- monoclinic hafnium oxide, Ru_i center, charge +1, spin 1/2, about Ci symmetry, nucleus: Ru with 4 O at 2.06 to 2.07 Å and 2 Hf at 2.52 Å, part of the defect and with the most spin: HSE06 hybrid DFT (remark: transition-metal guests' couplings missed their lab check; the orbital term is left out, and may be large) ¹⁰¹Ru Fermi-contact hyperfine parameter -143 MHz, ¹⁰¹Ru anisotropic hyperfine constant b (A∥ = a + 2b) -24.6 MHz